Ag2FeNiO4 (silver iron nickel oxide) (C2/c, monoclinic)
functional: PBE+U
lattice constant a: 8.900 Å
lattice constant b: 8.673 Å
lattice constant c: 6.413 Å
β of the conventional cell: 131.8 °

Ga-Ta compound GaTa (Cmmm, orthorhombic), +1.5% [010] uniaxial strain
functional: DFT-PBE
lattice constant a: 3.545 Å
lattice constant b: 4.487 Å
lattice constant c: 4.237 Å
density: 12.35 g/cm³
mean distance to the nearest neighbour: 2.762 Å
shortest distance from Ga to its first shell of neighbours: 2.762 Å

HfTi5N6 (C2/m), -0.8% biaxial strain in the (010) plane
functional: DFT (LDA)
lattice constant a: 9.839 Å
lattice constant b: 3.013 Å
lattice constant c: 8.399 Å
density: 7.400 g/cm³
mean distance to the nearest neighbour: 2.065 Å
shortest distance from Hf to its first shell of neighbours: 2.144 Å

Al-Mn compound Al4Mn (R-3m, rhombohedral), at 4.5 GPa
functional: DFT-PBE
lattice constant a: 2.747 Å
lattice constant c: 33.26 Å
density: 3.733 g/cm³
mean distance to the nearest neighbour: 2.629 Å
mean distance from the Al site to its 12 nearest neighbours: 2.760 Å
lab value: Al4Mn (phase not stated) at ambient pressure: density = 3.624 g/cm³ (X-ray)

PdPtGeSi (Pm, monoclinic)
functional: DFT-PBE
lattice constant a: 5.763 Å
lattice constant b: 3.602 Å
lattice constant c: 6.157 Å
density: 10.45 g/cm³
mean distance to the nearest neighbour: 2.484 Å
β of the conventional cell: 90.03 °

ZrNb5CN5 (P4mm, tetragonal), +0.8% [001] uniaxial strain
functional: DFT-PBEsol
lattice constant a: 3.121 Å
lattice constant c: 13.39 Å
density: 8.119 g/cm³
mean distance to the nearest neighbour: 2.180 Å
shortest distance from C to its first shell of neighbours: 2.128 Å
longest distance from C to its first shell of neighbours: 2.207 Å

Ga6AlSb7 (gallium aluminum antimonide) (Imm2, orthorhombic), +0.5% isotropic strain within the (001) plane
functional: DFT (r2SCAN)
lattice constant a: 4.369 Å
lattice constant b: 30.55 Å
lattice constant c: 6.107 Å
density: 5.286 g/cm³
mean distance to the nearest neighbour: 2.661 Å
shortest distance from Sb to its first shell of neighbours: 2.659 Å

2H-Si, +1.5% isotropic strain within the (0001) plane
functional: DFT-PBEsol
lattice constant a: 3.881 Å
lattice constant c: 6.290 Å
density: 2.273 g/cm³
mean distance to the nearest neighbour: 2.369 Å
shortest distance from Si to its first shell of neighbours: 2.369 Å
longest distance from Si to its first shell of neighbours: 2.371 Å
lab value: unstrained Si (phase not stated): density = 2330.8 kg/m³ (single crystal, 100 K, high purity); unstrained Si (δ-Si, α-La type, P63/mmc): a = 3.8, c = 6.28 Å (decompressed from β-Si)

Ni-Cu-Al compound NiCuAl2 (P4/mmm, tetragonal)
functional: DFT-PBEsol
lattice constant a: 2.893 Å
lattice constant c: 5.846 Å
density: 5.978 g/cm³
mean distance to the nearest neighbour: 2.497 Å
shortest distance from Cu to its first shell of neighbours: 2.551 Å
longest distance from Cu to its first shell of neighbours: 2.551 Å

Au-Ag-In compound Au2Ag3In3 (Pmm2, orthorhombic), -4.5% [100] uniaxial strain
functional: DFT-PBEsol
lattice constant a: 3.004 Å
lattice constant b: 9.843 Å
lattice constant c: 5.047 Å
density: 11.82 g/cm³
mean distance to the nearest neighbour: 2.900 Å
shortest distance from In to its first shell of neighbours: 2.891 Å

ScAl3B2N6 (P3m1, trigonal), at 8 GPa
functional: DFT-PBE
lattice constant a: 2.977 Å
lattice constant c: 14.68 Å
density: 3.413 g/cm³
mean distance to the nearest neighbour: 1.734 Å
shortest distance from Al to its first shell of neighbours: 1.834 Å
longest distance from Al to its first shell of neighbours: 1.891 Å

VMo3P4 (Pmm2)
functional: DFT-PBE
lattice constant a: 3.216 Å
lattice constant b: 6.376 Å
lattice constant c: 5.576 Å
density: 6.719 g/cm³
mean distance to the nearest neighbour: 2.432 Å
shortest distance from P to its first shell of neighbours: 2.420 Å